Simulation summary

compound	case	functional	remark	change in enthalpy on reaction, ΔH, at 298 K [eV]
the reaction Mo(PhEt)2(g) + 22 CH3CH(CH3)OH(g) → Mo(s) + 22 CH3C(CH3)O(g) + 16 CH4(g)	PhEt: ethylbenzene	ωB97M(2) with measured sublimation enthalpies	the same calculation in ωB97M-V missed its lab check	-1.30
reaction Ru(EtCp)2(g) + 14 O2(g) → Ru(s) + 14 CO2(g) + 9 H2(g)	-	CCSD(T) with measured sublimation enthalpies	-	-58.37